DFT results

VIr5 in Cmmm
functional: HSE12+SOC
theoretical VBM–CBM gap: 0.0 eV

Sr2NiCu(11-20) slab in R3m, thickness t = 8.3 Å
functional: HISS
remark: doubtful: it includes the strain energy of another functional's geometry
surface energy σ: 0.6 J m-2

La6RhCo2(11-20) slab in P-31m, thickness t = 10.4 Å
functional: HSE06
N(E) within ~0.2 eV of EF: 0.739 states/eV per atom

AuZn4Ga in P4/mmm, substitutional Si on the Ga site (Si_{Ga}), 1 out of 4
functional: r²SCAN
remark: doubtful
ΔE_sub: 0.6 eV

Mg4Co in I4/m, neutral native Mg interstitial (Mg_{i}), Co-rich environment, 60 atoms per supercell
functional: GGA-PBEsol
remark: doubtful: the cells may be in different spin or electronic states, so their differences needn't come from the stated change
energy of formation: 1.4 eV

LuGaO3 in R-3c
functional: r²SCAN
V/N: 11 Å3/atom

Pb8S2Te5Se in P2/m
functional: GFN1-xTB (tight binding)
bulk modulus B0: 101 GPa

PtGeTe(010) slab in Pca2_1, thickness t = 6.3 Å
functional: HISS
E_vac − E_VBM: 5.6 eV

V4Mo(0001) slab in R-3m, thickness t = 13.0 Å
functional: LDA
remark: doubtful: it includes the strain energy of another functional's geometry
surface energy σ: 3.3 J m-2

Na2ThF6 in P321
functional: HSE06
unit-cell parameter a: 6.015 angstrom
lattice constant c: 3.841 angstrom
observed: a = 5.99, c = 3.84 Å (β2-Na2ThF6 type)

LiZnPO4 in I-4
functional: HSE06
theoretical VBM–CBM gap: 6.2 eV

Rb2ZnGeSe4 in I-42m, substitutional P on the Se site (P_{Se}), 1 out of 16
functional: HSE06
unit-cell parameter a: 8.352 angstrom
lattice constant c: 6.659 angstrom
⟨dNN⟩ (dopant site, 2-fold coordination): 2.370 angstrom
relative change in volume per atom: -0.131 %

Ge3Si2C(100) slab in I-4m2, hydrogen-terminated film, 3.7 Å thick
functional: LDA
electron affinity (EA): 3.7 eV

InSbTe4(010) slab in C2/m, thickness t = 4.3 Å
functional: MACE-MPA-0 (machine-learned potential)
surface energy σ: 0.1 J m-2

CaZr5N6(010) slab in C2/m, thickness t = 4.9 Å
functional: HSE06
theoretical VBM–CBM gap: 0.0 eV

Cs2NiBrCl5 in I4mm, Te substituting for Br, 1 in 4
functional: HSE06
remark: doubtful
theoretical max. energy gap near EF: 0.295 eV
theoretical occupied-unoccupied gap: 0.295 eV

Hf3Rh4In in R-3m, neutral Hf vacancy (8-fold site), 32-atom cell
functional: HSE06
N(E) within ~0.4 eV of EF: 0.548 states/eV per atom

FePt2Zn(110) slab in P4/mmm, thickness t = 7.8 Å
functional: HSE06
E_vac − EF: 4.7 eV

BaNiSn(001) slab in P2_13, thickness t = 10.3 Å
functional: optB86b-vdW
N(E) within ~0.2 eV of EF: 0.658 states/eV per atom

Fr5Br2I3 in C2/m, (110) surface, 10.1 Å film
functional: GGA-PBEsol
E_vac − E_VBM: 5.1 eV

Hf4TaN4(101) slab in I4/m, thickness t = 11.4 Å
functional: r2SCAN+SOC
E_vac − EF: 3.4 eV

CaP in P-62m, Sb substituting for P (site 2 of 2), 1 in 36
functional: GGA-PBEsol
theoretical max. energy gap near EF: 0.241 eV
theoretical occupied-unoccupied gap: 0.241 eV

In3BAs2Sb2 in P1, substitutional Ge on the In site (Ge_{In}) (site 1 of 3), 1 out of 12
functional: LDA
remark: doubtful: it includes the strain energy of another functional's geometry
ΔE_sub: 1.0 eV

V3Ru3Ga2 in R3m, (11-20) surface, 8.4 Å film
functional: HSE06
remark: doubtful: it includes the strain energy of another functional's geometry
surface energy σ: 2.5 J m-2